First-principles data

[r2SCAN-D4//ωB97X-D3(BJ)] the gas-phase dissociative ionization e⁻ + TiCl2(NMe2)2 → TiCl2(NMe2)⁺ + NMe2 + 2 e⁻ (remark: not checked against measurements): thermochemical threshold energy at 0 K = 10.56 eV
[optB88-vdW//rev-vdW-DF2] WAl₄ (Cm) (remark: not checked against measurements): harmonic free energy of formation at 200 °C = -0.153 eV/atom, harmonic free energy of formation at 300 °C = -0.149 eV/atom, harmonic free energy of formation at 400 °C = -0.145 eV/atom
[rev-vdW-DF2] indium cluster (n = 6) on a monolayer MoS₂ support, lowest form found, unreacted with the surface (remark: the same calculation in r2SCAN+rVV10 missed its lab check; a larger cell may hold a lower, longer shape): binding energy per atom against isolated adatoms (positive if bound) = 0.50 eV, energy to detach one atom as an isolated adatom = 0.74 eV, binding energy per atom against free atoms (positive if bound) = 1.79 eV, energy to split into adsorbed clusters of 4 and 2 atoms = 1.03 eV, energy to split into adsorbed clusters of 3 and 3 atoms = 1.50 eV
[DFT-PBEsol] Mo (Im-3m), solute Mn on the (110) surface, unreconstructed, with the step along [1-11], on the vicinal (5 4 -1) surface with terraces 11.5 Å wide, one Mn per 8.1 Å of step, relative to Mn in place of a top-layer Mo atom in the terrace's middle (remark: not checked against measurements): site energy (in place of a step-edge Mo atom) = -0.18 eV, site energy (in place of a top-layer Mo atom at the step's foot) = 0.31 eV, site energy (attached to the step as an adatom, with the extra Mo atom at the bulk's energy) = 0.08 eV, site energy (as an adatom on the terrace, with the extra Mo atom at the bulk's energy) = 0.81 eV
[harmonic transition-state theory on optB88-vdW//rev-vdW-DF2] (CH₃)₂NNH₂* dissociation to CH₃N(CH₂)NH₂* + H* at the (111) surface of copper (remark: the same calculation in rev-vdW-DF2 missed its lab check on barriers): log10 of the forward rate constant in s⁻¹ (200 °C) = 1.9, log10 of the forward rate constant in s⁻¹ (300 °C) = 3.9, log10 of the forward rate constant in s⁻¹ (400 °C) = 5.3, log10 of the backward rate constant in s⁻¹ (300 °C, per site at unit coverages) = 9.2, log10 of the reaction probability per collision from the gas (300 °C) = -5.7
[rev-vdW-DF2] reaction HfCpN* → HfN* + (Cp)* on Hf/N-terminated HfN(100) (remark: this method puts whole depositions too far uphill; the program warned about an electronic state): reaction energy (each species adsorbed separately) = 0.52 eV
[DFT-r2SCAN] InGaZnO₄ (amorphous, low density, 4.75 g/cm³), Ga atom (bonded to 4 O at 1.82 to 1.89 Å), defect-free, quenched sample 7 (remark: such values missed their lab check; a learned potential made the glass; the sign means little, as η is near 1): quadrupole coupling C_Q of ⁷¹Ga = 13.0 MHz, field-gradient asymmetry η = 0.92
[r2SCAN+rVV10] clean Ru(0001) surface, reaction Hf(NMe2)4 → C8H23HfN4* + H* (by C-H scission; Hf(NMe2)4 = tetrakis(dimethylamido)hafnium) at a full inhibitor layer of N,N-dimethylaniline (bound by PhNMe2 → C8H10N* + ½ H2; 1.9 per nm²), less one molecule per cell,, 1.57 nm² cell: reacting C-H distance at the transition state = 1.49 Å, reacting H-Ru distance at the transition state = 1.68 Å, reacting C-Ru distance at the transition state = 2.30 Å
[B2GP-PLYP-D3(BJ)//ωB97X-D3(BJ)] gaseous HfCpCl3, name: trichloro(cyclopentadienyl)hafnium (remark: not checked against measurements): vertical ionization energy = 9.80 eV, adiabatic ionization energy = 9.34 eV, vertical electron affinity = 0.17 eV, adiabatic electron affinity = 0.61 eV, anion vertical detachment energy = 1.05 eV
[HSE06+rVV10 on r2SCAN+rVV10 geometries] Ga (single atom) / free-standing pristine 1L 1T-TiS₂ (remark: not checked against measurements): barrier to pass through the sheet from where it lands = 3.20 eV
[DFT-r2SCAN] diamond-cubic Ge (Fd-3m), N on Ge's site next to P on Ge's site, at the measured lattice, charge 0, C3v symmetry, local vibrational mode: the highest of 3, 2-fold degenerate: share of the mode's kinetic energy (on the defect's N) = 0.92, share of the mode's kinetic energy (on a Ge 1.94 Å from the defect's N, the highest in share of 3 such) = 0.03, share of the mode's kinetic energy (on a Ge 1.94 Å from the defect's N, the 2nd highest in share of 3 such) = 0.03, share of the mode's kinetic energy (on a Ge 1.94 Å from the defect's N, the 3rd highest in share of 3 such) = 0.03
[transition-state theory on r2SCAN+rVV10] amorphous Al2O3 with 7.2 OH per nm², reaction RuCp2 → Ru(C5H5)* + C5H5* (RuCp2 = bis(cyclopentadienyl)ruthenium), 1.11 nm² cell, gas at 10 Pa (remark: this method missed its lab check on sticking probabilities; a higher saddle may lie on the way; one patch of a glass that a learned potential made; the product can fall back, so it assumes a further step that takes 1 s; the saddle covers only part of the step; the saddle may be that of another motion; the slab has a lower form; with estimated vibrations): log10 of the net rate per site in s⁻¹, ignoring competing reactions (150 °C) = -37.7, log10 of the net rate per site in s⁻¹, ignoring competing reactions (250 °C) = -33.1, log10 of the net rate per site in s⁻¹, ignoring competing reactions (350 °C) = -30.0, log10 of the net rate per site in s⁻¹, ignoring competing reactions (450 °C) = -27.8
[ωB97X-D3(BJ)] saddle point for the gas-phase MoOF₄ + AlH₃ → MoH(O)F₃ + AlH₂F ligand-exchange reaction, singlet path, step 2 of 2: magnitude of the imaginary frequency = 187 cm-1, Mo-Al distance (additional bond between the two reactants) = 3.06 Å, Mo-Al Mayer bond order (additional bond between the two reactants) = 0.12, total Hirshfeld charge on the first reactant's atoms = -0.10 e
[LAK] Pd3Te2 (Cmcm), r2SCAN structure, axes a < c < b: ballistic conductance per area (across the (001) plane) = 0.642 ×10¹⁵ S/m², ballistic conductance per area (across the (100) plane) = 0.612 ×10¹⁵ S/m², ballistic conductance per area (across the (010) plane) = 0.415 ×10¹⁵ S/m², ballistic conductance per area (across the (110) plane) = 0.598 ×10¹⁵ S/m², ballistic conductance per area (across the (101) plane) = 0.624 ×10¹⁵ S/m², ballistic conductance per area (across the (011) plane) = 0.616 ×10¹⁵ S/m²
[RPBE-D3//r2SCAN+rVV10] HNEtMe adsorbed on β-Si3N4(0001) with 6.0 NH2 and 6.0 NH per nm², coverage 0.67 per nm², intact (remark: not checked against measurements): adsorption energy (negative if bound) = -0.48 eV
[DFT-r2SCAN] amorphous multicomponent oxide with In, Ga and Zn cations in a mole ratio of 4:1:1, In atom (bonded to 5 O; 3.71 Å from the defect) at an O vacancy (charge +2; the missing O was bonded to 3 In and 1 Zn; nearest metals In at 2.3 Å, In at 2.4 Å, In at 2.4 Å, Zn at 2.7 Å and Ga at 3.6 Å) (remark: such values missed their lab check, which had only other elements; a learned potential made the glass; includes a lasting rearrangement of the glass): quadrupole coupling C_Q of ¹¹⁵In = 202 MHz, field-gradient asymmetry η = 0.89
[transition-state theory on HSE06-D3(BJ)//r2SCAN+rVV10] amorphous SiO₂ with 4.1 OH/nm², reaction O-H* + RuO4 → O-RuO3(OH)* at a full inhibitor layer of pivalic acid (bound by tBuCOOH + OH* → C5H9O2* + H2O; 2.8 per nm²), 1.45 nm² cell, gas at 10 Pa (remark: not checked against measurements; its electronic state is in doubt; one patch of a glass that a learned potential made; the product can fall back, so it assumes a further step that takes 1 s; the slab has a lower form; with estimated vibrations): log10 of the net rate per site in s⁻¹, ignoring competing reactions (150 °C) = -22.6, log10 of the net rate per site in s⁻¹, ignoring competing reactions (250 °C) = -20.6, log10 of the net rate per site in s⁻¹, ignoring competing reactions (350 °C) = -19.2
[PBE0-D3(BJ)/SMD//B3LYP-D4] the aqueous cleavage of the Si-O bond of SiF3-OPO(OH)2 (a cluster model of phosphosilicate glass) by HF, 3 further explicit waters, etchant at 1 mol/L, associative path (remark: this method missed its lab check): Gibbs energy of the third intermediate relative to the separated reactants (adduct, 25 °C) = -18.3 kJ/mol, Gibbs energy of the fourth transition state relative to the separated reactants (Si-O breaks and H transfer, 25 °C) = -24.5 kJ/mol, Gibbs energy of the product complex relative to the separated reactants (25 °C) = -34.5 kJ/mol
[ωB97M-V//ωB97X-D3(BJ)] gas-phase reaction HfCp2Cl2 + HOSiH2OSiH2OH → Hf(OSiH2OSiH2OH)CpCl2 + CpH, path: direct proton transfer from the second OH; second reactant: a molecular model of a pair of neighbouring silanols; surface modeled: silica (remark: not checked against measurements; part of the path wasn't followed, so the barrier may be higher; a far lower saddle may exist): transition-state enthalpy at 298 K (relative to the separated reactants, singlet path, step 2 of 2) = 17.0 kJ/mol
[LAK on r2SCAN geometries] amorphous multicomponent oxide with In, Ga and Zn cations in a mole ratio of 1:1:2, O vacancy holding two H (charge +1; as two H on metals; the missing O was bonded to 1 In and 3 Zn; nearest metals Zn at 1.8 Å, Zn at 2.1 Å, In at 2.1 Å, Zn at 2.6 Å and Zn at 3.5 Å) (remark: not checked against measurements; a learned potential made the glass; this form is never the stable one in HSE06): standard deviation of the whole ESR pattern from In, Ga and H hyperfine splittings = 30.5 mT, standard deviation of the whole ESR pattern from In, Ga and H hyperfine splittings (without the nucleus that adds most) = 10.0 mT, participation ratio of the spin (as a share of a cell of about 160 atoms) = 0.080
[DFT-r2SCAN] calcium-doped Hf₀.₅Zr₀.₅O₂, monoclinic P21/c polymorph, 9.38% cation-site substitution, 4.69% of O sites vacant as compensation, stress-free, one quasi-random Zr15Hf14Ca3O61 cell: mean static permittivity (at fixed strain) = 18.2, lowest principal static permittivity (at fixed strain) = 15.9, middle principal static permittivity (at fixed strain) = 18.7, highest principal static permittivity (at fixed strain) = 20.0
[a mean-field microkinetic model on optB88-vdW//rev-vdW-DF2 (worse than guessing on published processes)] thermal ALD of RuSi on Ru/Si-terminated CsCl-type RuSi(110) from RuCp2, then SiH4, then H2, doses: 10 Pa for 2 s then 100 Pa for 10 s then 100 Pa for 10 s, with 5 s purges (remark: this model missed its lab check; growth from the precursor alone may be false; the model has no sink for the precursor's carbon, so any that stays limits growth; self-limited growth, off the film's composition): net Ru growth per cycle (400 °C) = 1.3 atoms/nm², net Si growth per cycle (400 °C) = 2.0 atoms/nm²
[HSE06 ΔSCF] amorphous Al₂O₃ film on amorphous SiO₂, Si atom (bonded to 3 O at 1.62 to 1.64 Å; 1.5 Å from the defect's centre; 5.5 Å into the amorphous SiO2 from the interface) at an O vacancy (charge 0; 5.9 Å into the amorphous SiO2 from the interface) in a stack (remark: atoms' shifts narrowly missed their lab check; one small model of the interface; the frozen core made Si's shifts 12% too large in test molecules): core-level Si 2p binding-energy shift (relative to the mean line inside the amorphous SiO2 without the defect) = -0.71 eV
[CCSD(T)//ωB97X-D3(BJ)] gaseous AlBr2, name: aluminium dibromide: adiabatic ionization energy = 7.55 eV
[ωB97X-D3(BJ)] intermediate in the gas-phase exchange of ligands between CuCl and AlH₃ to give CuH and AlH₂Cl, singlet, with both the old and the new bonds, off the path: Cu-Cl distance (bond that the reaction breaks) = 2.25 Å, Cu-Cl Mayer bond order (bond that the reaction breaks) = 0.53, Al-H distance (bond that the reaction breaks) = 1.82 Å, Al-H Mayer bond order (bond that the reaction breaks) = 0.47, Cu-H distance (bond that the reaction forms) = 1.61 Å, Cu-H Mayer bond order (bond that the reaction forms) = 0.51
[DFT-r2SCAN] amorphous In2O3, O atom (bonded to 4 In; 3.35 Å from the defect) at interstitial H (charge -1; as a hydroxyl; nearest metals In at 2.9 Å, In at 2.9 Å, In at 2.9 Å, In at 3.0 Å and In at 3.0 Å) (remark: not checked against measurements; a learned potential made the glass; it may ionize in a larger cell; metals trap two of the electrons, and in HSE06 such forms are almost never as stable as charge +1; includes a lasting rearrangement of the glass; without the cell's charged background, about 0.2 eV higher per unit of positive charge; with the core hole its sign may differ): initial-state O 1s binding-energy shift (relative to its element's mean in the defect-free film) = 0.18 eV, initial-state O 1s binding-energy shift (relative to the same atom without the defect) = -0.13 eV
[rev-vdW-DF2] one Ru atom on a substrate-free 1H-TaS₂ single layer with an isolated S vacancy in the upper atomic plane of S, at the transition state for passing through: deformation energy of the sheet = 2.71 eV
[HSE06 (relaxed in HSE06)] an O vacancy in amorphous In-Ga oxide (In:Ga = 3:1), 180-atom sample no. 8 (remark: a learned potential made the glass; not checked against measurements; the highest saddle's energy is only estimated; corrected for the glass's own relaxation): long-range migration barrier from the deepest site (charge +2) = 1.67 eV
[DFT-PBEsol] wurtzite GaN with In on 4.17% of the cation sites, stress-free, one quasi-random Ga46In2N48 cell, single domain (remark: not checked against measurements): elastic constant C11 = 336 GPa, elastic constant C12 = 127 GPa, elastic constant C13 = 93 GPa, elastic constant C33 = 372 GPa, elastic constant C44 = 89 GPa
[ωB97M-V/C-PCM//B3LYP-D4] aqueous cleavage of the Sb-O bond of Sb(OH)2-OSb(OH)2 (a cluster model of the native oxide of a III-V compound of Sb) by HF with H3O⁺, 3 further explicit waters, etchant at 1 mol/L, its parts already together, associative path (remark: this method missed its lab check): Gibbs energy of the reactant complex relative to the separated reactants (25 °C) = 40.6 kJ/mol, Gibbs energy of the first intermediate relative to the separated reactants (adduct, 25 °C) = -8.4 kJ/mol, Gibbs energy of the second intermediate relative to the separated reactants (adduct, 25 °C) = 11.0 kJ/mol, Gibbs energy of the product complex relative to the separated reactants (25 °C) = -13.8 kJ/mol
[LAK on r2SCAN geometries] amorphous In-Ga-Zn oxide (In:Ga:Zn = 1:4:1), Ga atom (neighbours O at 1.90, 1.93, 1.93, 1.98 and 2.02 Å; nearest metal Ga at 2.97 Å; 3.43 Å from the defect) at interstitial H (charge 0; as H on metal; nearest metals Zn at 2.0 Å, Ga at 2.1 Å, Ga at 2.6 Å, Ga at 2.9 Å and Ga at 3.2 Å) (remark: a learned potential made the glass; this form is never the stable one in HSE06): net s spin on the atom (in its PAW sphere) = -0.001 electrons, net p spin on the atom (in its PAW sphere) = -0.001 electrons, net d spin on the atom (in its PAW sphere) = 0.000 electrons
[PBE0-D3(BJ)/SMD//B3LYP-D4] Hf–O bond cleavage in Hf(OH)₃-OHf(OH)₃ (a cluster model of HfO₂) by HF₂⁻ in aqueous solution, no further explicit waters, etchant at 1 mol/L, a path on which the metal first binds the new group (remark: this method missed its lab check; the metal has fewer neighbors than in many solids, so may react far more easily than its film; the metal may hold too few waters; with so few waters the separated reactants lie too high, so the etchant seems too reactive; ωB97M-V's barriers on metals are below measured ones; forms with a further bridge, which can be much lower, were left out): Gibbs energy barrier at 25 °C (largest rise from the reactants or any minimum reached first) = 59.0 kJ/mol, log10 of the Eyring rate per bond in s⁻¹ (25 °C, 1 mol/L of etchant) = 2.5